The neutral strontium self-interstitial (Sr(i)) in Ga2Ag3Sr [P6/mmm] (calculated in a cell of 36 atoms) was studied in PBEsol, where its N(E) within ~0.4 eV of E_F equals 0.435 states/eV per atom.

Within optB88-vdW, LaIrPdAs2 [P4/nmm] is found to have a N(E) within ~0.4 eV of E_F of 0.460 states/eV per atom.

Ga2Cu2Y [P4/nmm] was studied in PBEsol, where its N(E) within ~0.4 eV of E_F equals 0.463 states/eV per atom.

Within vdW-DF3-opt1, ZnRhCa [Pnma] is found to have a N(E) within ~0.4 eV of E_F of 0.435 states/eV per atom.

Within TM, a barium substitutional on strontium (Ba(Sr)) in PtYCa2Sr [P2/m] (1 out of 6) is found to have a N(E) within ~0.4 eV of E_F of 0.808 states/eV per atom.

Within OFR2, neutral nitrogen at an interstitial site (N(i)) in InCu4Ca [F-43m] (calculated in a cell of 24 atoms) is found to have a N(E) within ~0.4 eV of E_F of 0.390 states/eV per atom.

Within PBEsol, Cu5S4 [I-42m] is found to have a N(E) within ~0.4 eV of E_F of 0.630 states/eV per atom.

In substituting for Sn (next to 1 Ag and 5 Sb) in AgSn5Sb4 [Fmmm] (1 in 15) was studied in BEEF-vdW, where its N(E) within ~0.4 eV of E_F equals 0.487 states/eV per atom.

B11 AuTi [P4/nmm] was studied in rev-vdW-DF2, where its N(E) within ~0.4 eV of E_F equals 0.614 states/eV per atom.

The neutral nitrogen vacancy (V(N)) in CrNbN [P4/nmm] (calculated in a cell of 24 atoms) was studied in AM05, where its N(E) within ~0.4 eV of E_F equals 0.476 states/eV per atom.

V4Zr3HfC6N2 [Pm] was studied in HSE06 (remark: doubtful: the cells may differ in a second way, such as a distortion that only some of them made, so their differences needn't come from the stated change), where its N(E) within ~0.4 eV of E_F equals 0.277 states/eV per atom and its Hf2V2C3N–Zr2V2C3N mixing energy (R-3m endmembers as reference) equals 0.766 meV per atom.

Neutral boron at an interstitial site (B(i)) in SnY2CaN [P4/mmm] (calculated in a cell of 30 atoms) was studied in r2SCAN+D3(BJ), where its N(E) within ~0.4 eV of E_F equals 0.307 states/eV per atom.

A neutral Pd vacancy (site 1 of 4) in Ca3Pd8Au [Cm] (36-atom cell) was studied in r2SCAN, where its N(E) within ~0.4 eV of E_F equals 0.543 states/eV per atom.

Within PBEsol, Mo3S3I [R-3] is found to have a N(E) within ~0.4 eV of E_F of 0.473 states/eV per atom.

Within r2SCAN, a bismuth substitutional on molybdenum (Bi(Mo)) (site 2 of 2) in Mo2Nb3HfN6 [P3m1] (1 out of 8) is found to have a N(E) within ~0.4 eV of E_F of 0.349 states/eV per atom.

Within r2SCAN, the neutral nickel vacancy (V(Ni)) (9-fold site) in Ga6Ni4Y [P-6m2] (calculated in a cell of 33 atoms) is found to have a N(E) within ~0.4 eV of E_F of 0.362 states/eV per atom.